Simulation summary

| Formula | Symmetry | Case | Functional | Shortest H-Cu interatomic distance [Å] |
|---|---|---|---|---|
| copper | #225 | Ta_Cu-H_i pair, supercell of 108 sites, pair distance 3.21 Å, 3 shared host neighbours, H with 6 neighbouring Cu | DFT (r2SCAN) | 1.80 |